- CdSiAsP in I212121, (110) surface, ending in As over CdSi and, on the other side, ending in P over CdSi: r2SCAN mean surface excess energy per unit area 0.70 J/m2, energy of the lowest unoccupied surface state below the CBM 0.43 eV, azimuthally averaged mean surface stress (tensile > 0) 0.9 N/m
- Mg3CdS4 in P-43m, (211) surface, ending in half a plane of Mg2S2 over MgCdS2: r2SCAN mean surface excess energy per unit area 0.87 J/m2, position of filled surface states above the valence band edge 1.79 eV, azimuthally averaged mean surface stress (tensile > 0) -0.1 N/m
- MoRu3 in P-6m2, (10-10) face, MoRu termination above 2 Ru and, on the other side, 2 Ru termination above MoRu: r2SCAN mean surface excess energy per unit area 2.81 J/m2, azimuthally averaged mean surface stress (tensile > 0) 4.0 N/m
- Hf2Co12P7 in P-6, (0001) surface, ending in HfCo6P4 over HfCo6P3 and, on the other side, ending in HfCo6P3 over HfCo6P4: r2SCAN mean surface excess energy per unit area 2.41 J/m2, azimuthally averaged mean surface stress (tensile > 0) 2.0 N/m
- Mg2HgCdSe4 in I-42m, (101) face, a half layer of Hg termination above Se: r²SCAN+rVV10 mean surface excess energy per unit area 0.70 J/m2, position of filled surface states above the valence band edge 0.96 eV, azimuthally averaged mean surface stress (tensile > 0) 0.1 N/m
- CaMn4Al8 in I4/mmm, (100) face, CaAl4 termination above Al and, on the other side, Al termination above Al and 4 Mn: r2SCAN mean surface excess energy per unit area 1.34 J/m2, azimuthally averaged mean surface stress (tensile > 0) 0.3 N/m
- Mg7In in I4/mmm, (001) surface, ending in 2 Mg over 2 Mg and MgIn and, on the other side, ending in 2 Mg over MgIn: r2SCAN mean surface excess energy per unit area 0.81 J/m2, azimuthally averaged mean surface stress (tensile > 0) 0.7 N/m
- La2Ti3VO10 in I-4m2, (103) face, O termination above Ti2O2 and, on the other side, LaO termination above TiO2: r2SCAN mean surface excess energy per unit area 1.19 J/m2, azimuthally averaged mean surface stress (tensile > 0) 1.7 N/m
- LaCu13 in Fm-3c, (110) surface, ending in LaCu over Cu and, on the other side, ending in Cu over 2 Cu: r2SCAN mean surface excess energy per unit area 1.58 J/m2, azimuthally averaged mean surface stress (tensile > 0) 1.1 N/m
- MgCuAl2 in Cmcm, (001) surface, ending in MgCu over Al and, on the other side, ending in Al over Al: r2SCAN mean surface excess energy per unit area 1.45 J/m2, azimuthally averaged mean surface stress (tensile > 0) 0.6 N/m
- Mg2B25 in P-4n2, (110) face, MgB2 termination above 2 B and, on the other side, 2 B termination above 2 B and 2 B: r2SCAN mean surface excess energy per unit area 2.85 J/m2, azimuthally averaged mean surface stress (tensile > 0) -0.2 N/m
- MoPt2Si3 in Pmc2_1, (001) face, Si termination above MoPt2 and, on the other side, 2 Si termination above MoPt2: r2SCAN mean surface excess energy per unit area 2.23 J/m2, azimuthally averaged mean surface stress (tensile > 0) 1.9 N/m
- NdPt2B in P6_222, (10-10) face, 2 Pt termination above NdB and, on the other side, Pt termination above Nd2B2: r2SCAN mean surface excess energy per unit area 1.72 J/m2, azimuthally averaged mean surface stress (tensile > 0) 1.1 N/m
- ZrNi4Zn in F-43m, (110) face, 2 Ni termination above ZrNi2Zn and, on the other side, ZrNi2Zn termination above 2 Ni: r2SCAN mean surface excess energy per unit area 2.26 J/m2, azimuthally averaged mean surface stress (tensile > 0) 1.9 N/m
- La5Bi3 in P6_3/mcm, (10-11) face, 2 La termination above Bi and, on the other side, Bi termination above La: r²SCAN+rVV10 mean surface excess energy per unit area 0.99 J/m2, azimuthally averaged mean surface stress (tensile > 0) 0.9 N/m
- La2PdGa10 in I4/mmm, (101) surface, ending in half a plane of La over Ga: r2SCAN mean surface excess energy per unit area 0.93 J/m2, azimuthally averaged mean surface stress (tensile > 0) 1.5 N/m
- UFe3B2 in P6/mmm, (11-20) face, UFeB2 termination above 2 Fe and, on the other side, 2 Fe termination above UFeB2: r2SCAN mean surface excess energy per unit area 2.56 J/m2, azimuthally averaged mean surface stress (tensile > 0) 0.9 N/m
- LaInO in P4/nmm, (001) face, In termination above In and, on the other side, La termination above 2 O: r2SCAN mean surface excess energy per unit area 0.91 J/m2, azimuthally averaged mean surface stress (tensile > 0) -0.5 N/m
- Zr3NiPt2ZnAl2 in Amm2, (131) face, NiAl termination above Zr and, on the other side, 2 Pt termination above 2 Zr: r2SCAN mean surface excess energy per unit area 1.80 J/m2, azimuthally averaged mean surface stress (tensile > 0) 1.7 N/m
- Sc2RuAg3 in P4/mmm, (001) face, Ag termination above Ag and Sc and, on the other side, Ag termination above Sc: r2SCAN mean surface excess energy per unit area 1.07 J/m2, azimuthally averaged mean surface stress (tensile > 0) 1.5 N/m
- NaNb3O8 in Ibam, (110) surface, ending in O over O and 2 O and, on the other side, ending in 2 O over O and Na2Nb2: r2SCAN mean surface excess energy per unit area 1.10 J/m2, position of filled surface states above the valence band edge 0.44 eV, azimuthally averaged mean surface stress (tensile > 0) 2.7 N/m
- Sc4Co7Ge6 in Im-3m, (100) face, Sc4Co2 termination above Ge and, on the other side, Ge termination above Co5Ge4: r2SCAN mean surface excess energy per unit area 2.08 J/m2, azimuthally averaged mean surface stress (tensile > 0) 1.4 N/m
- Y3Cu2 in Cmmm, (001) face, YCu2 termination above 2 Y and, on the other side, 2 Y termination above YCu2: r2SCAN mean surface excess energy per unit area 1.19 J/m2, azimuthally averaged mean surface stress (tensile > 0) 1.1 N/m
- AlB2 in P6/mmm, (0001) face, Al termination above 2 B and, on the other side, 2 B termination above Al: r2SCAN mean surface excess energy per unit area 1.35 J/m2, azimuthally averaged mean surface stress (tensile > 0) 2.0 N/m
- Sr3Cu2O5 in Immm, (112) face, O termination above Cu and, on the other side, SrO termination above SrO: r2SCAN mean surface excess energy per unit area 1.15 J/m2, position of filled surface states above the valence band edge 0.21 eV, energy of the lowest unoccupied surface state below the CBM 0.27 eV, azimuthally averaged mean surface stress (tensile > 0) 0.4 N/m
- MnV5O12 in C2, (110) face, a half layer of O termination above VO (out of VO2) and O and, on the other side, O (out of VO2) termination above V, a half layer of O and O: r2SCAN mean surface excess energy per unit area 0.48 J/m2, azimuthally averaged mean surface stress (tensile > 0) 0.4 N/m
- YGa6 in P4/nbm, (100) face, 2 Ga termination above 2 Ga and, on the other side, YGa2 termination above 2 Ga: r2SCAN mean surface excess energy per unit area 0.85 J/m2, azimuthally averaged mean surface stress (tensile > 0) 0.1 N/m
- YMgAg in P-62m, (10-10) face, Ag termination above Y and, on the other side, Mg termination above YMgAg: r2SCAN mean surface excess energy per unit area 1.12 J/m2, azimuthally averaged mean surface stress (tensile > 0) 0.5 N/m
- Ti3Ta3Si4 in Amm2, (001) face, a half layer of Si termination above Ti2Si2 and, on the other side, a half layer of Si termination above Ti: r2SCAN mean surface excess energy per unit area 2.69 J/m2, azimuthally averaged mean surface stress (tensile > 0) 2.7 N/m
- BaPtP in P213, (111) surface, ending in P over 3 Pt and, on the other side, ending in Ba over Pt: r2SCAN mean surface excess energy per unit area 0.82 J/m2, azimuthally averaged mean surface stress (tensile > 0) 0.5 N/m
- FePd3 in I4/mmm, (101) face, Pd termination above Fe and, on the other side, Pd termination above Pd and Fe: r2SCAN mean surface excess energy per unit area 1.95 J/m2, azimuthally averaged mean surface stress (tensile > 0) 2.1 N/m
- RuB2-type OsB2, (010) face, B termination above B and, on the other side, Os termination above B: r2SCAN mean surface excess energy per unit area 3.55 J/m2, azimuthally averaged mean surface stress (tensile > 0) 2.3 N/m